Calculated properties

formula	symmetry	system	theory	result	experimental value
C2H8Cl2N4Te2Zn	P-1	-	HSE06+D3	density 2.589 g/cm³; mean distance to the nearest neighbour 1.359 Å; lattice constant a 7.507 Å; lattice constant b 7.653 Å; lattice constant c 12.58 Å; mean distance from the Te site to its first shell of neighbours 2.107 Å	-
SnSr3Ge5P6	Cm	-	r2SCAN	density 4.493 g/cm³; mean distance to the nearest neighbour 2.630 Å; lattice constant a 6.810 Å; lattice constant b 11.79 Å; lattice constant c 8.859 Å; β of the conventional cell 104.8 °	-
SnTa2TiSe8	P2/m	-	r2SCAN+rVV10	density 6.815 g/cm³; mean distance to the nearest neighbour 2.588 Å; lattice constant a 8.860 Å; lattice constant b 3.591 Å; lattice constant c 8.891 Å; β of the conventional cell 91.86 °	-
WV2SnS8	P2/m	-	rVV10	density 4.633 g/cm³; mean distance to the nearest neighbour 2.434 Å; lattice constant a 6.052 Å; lattice constant b 3.410 Å; lattice constant c 11.48 Å; β of the conventional cell 90.48 °	-
Ni2Pd2Co4Fe11Mn	I4mm	-	PBEsol	density 8.952 g/cm³; mean distance to the nearest neighbour 2.443 Å; lattice constant a 3.867 Å; lattice constant c 30.64 Å; mean distance from the Co site to its 12 nearest neighbours 2.522 Å	-
Cs3SO4F	I4/mcm	-	r2SCAN	density 4.455 g/cm³; mean distance to the nearest neighbour 2.127 Å; lattice constant a 8.021 Å; lattice constant c 11.91 Å; mean distance from the S site to its 4 nearest neighbours 1.485 Å	-
Ir2CrGe	Fm-3m	-	PBEsol	density 15.24 g/cm³; mean distance to the nearest neighbour 2.621 Å; lattice constant a 6.053 Å; mean distance from the Cr site to its 8 nearest neighbours 2.621 Å	-
BAl6P6Sb	R3m	-	r2SCAN	density 2.793 g/cm³; mean distance to the nearest neighbour 2.312 Å; lattice constant a 3.848 Å; lattice constant c 66.80 Å; mean distance from the B site to its 4 nearest neighbours 2.218 Å	-
SnPbMgTe3	P3m1	-	r2SCAN	density 6.486 g/cm³; mean distance to the nearest neighbour 3.105 Å; lattice constant a 4.448 Å; lattice constant c 10.95 Å; mean distance from the Te site to its 6 nearest neighbours 3.154 Å	-
CS2	P4_2/mnm	-	HSE06+D3	density 1.361 g/cm³; mean distance to the nearest neighbour 1.541 Å; lattice constant a 5.439 Å; lattice constant c 6.283 Å; mean distance from the S site to its first shell of neighbours 1.541 Å	CS2 (Cmce): density 1.554 g/cm³
Os2TaMg	P4/mmm	-	PBEsol	density 15.89 g/cm³; mean distance to the nearest neighbour 2.700 Å; lattice constant a 3.140 Å; lattice constant c 6.207 Å; mean distance from the Os site to its 14 nearest neighbours 2.888 Å	-
Zr4TaC4	I4/m	-	r2SCAN	density 7.808 g/cm³; mean distance to the nearest neighbour 2.212 Å; lattice constant a 7.299 Å; lattice constant c 4.741 Å; mean distance from the Ta site to its 4 nearest neighbours 2.228 Å	-
ReFe	C2/m	-	PBEsol	density 16.32 g/cm³; mean distance to the nearest neighbour 2.530 Å; lattice constant a 9.387 Å; lattice constant b 2.625 Å; lattice constant c 4.477 Å; β of the conventional cell 116.8 °	-
SnTa3O8	P2	-	r2SCAN	density 8.530 g/cm³; mean distance to the nearest neighbour 1.974 Å; lattice constant a 4.912 Å; lattice constant b 5.872 Å; lattice constant c 5.331 Å; β of the conventional cell 91.49 °	-
V4N3	I4/mmm	-	r2SCAN	density 6.193 g/cm³; mean distance to the nearest neighbour 2.010 Å; lattice constant a 4.067 Å; lattice constant c 7.969 Å; mean distance from the V site to its first shell of neighbours 2.025 Å	-
CaSrNI	P-6m2	P3m1-ordered, unlike-pair fraction 100%	HSE06	density 4.489 g/cm³; mean distance to the nearest neighbour 2.769 Å	-
SnNiSm2O6	P4/mmm	-	PBEsol	density 7.968 g/cm³; mean distance to the nearest neighbour 2.056 Å; lattice constant a 3.916 Å; lattice constant c 7.802 Å; mean distance from the Sm site to its 12 nearest neighbours 2.771 Å	-
Pd2CoSb8	P-1	-	PBEsol	density 8.209 g/cm³; mean distance to the nearest neighbour 2.586 Å; lattice constant a 5.514 Å; lattice constant b 6.531 Å; lattice constant c 7.462 Å; mean distance from the Pd site to its 7 nearest neighbours 2.780 Å	-
CSe2	Pna2_1	-	r2SCAN+rVV10	density 3.223 g/cm³; mean distance to the nearest neighbour 1.693 Å; lattice constant a 12.14 Å; lattice constant b 4.073 Å; lattice constant c 7.082 Å; shortest distance from C to another atom 1.692 Å	-
PbCd4Te5	I4/mmm	-	r2SCAN	density 7.289 g/cm³; mean distance to the nearest neighbour 3.022 Å; lattice constant a 4.388 Å; lattice constant c 30.64 Å; mean distance from the Te site to its 6 nearest neighbours 3.090 Å	-
K2SiBr6	I4/m	-	HSE06	density 3.426 g/cm³; mean distance to the nearest neighbour 2.642 Å; lattice constant a 7.294 Å; lattice constant c 10.67 Å; mean distance from the Si site to its 6 nearest neighbours 2.402 Å	-
Zn2RbBr5	C2	-	HSE06	density 3.614 g/cm³; mean distance to the nearest neighbour 2.547 Å; lattice constant a 12.03 Å; lattice constant b 5.840 Å; lattice constant c 8.105 Å; β of the conventional cell 96.17 °	-
Nb2Cd2O7	C2/m	-	HSE06	density 5.079 g/cm³; mean distance to the nearest neighbour 1.919 Å; lattice constant a 6.760 Å; lattice constant b 9.460 Å; lattice constant c 5.447 Å; β of the conventional cell 101.2 °	Nb2Cd2O7 (cubic, Fd-3m): density 6.28 g/cm³ (298 K)
HfNi6Al	Amm2	-	r2SCAN	density 9.834 g/cm³; mean distance to the nearest neighbour 2.491 Å; lattice constant a 7.211 Å; lattice constant b 5.112 Å; lattice constant c 15.33 Å; mean distance from the Ni site to its 12 nearest neighbours 2.554 Å	-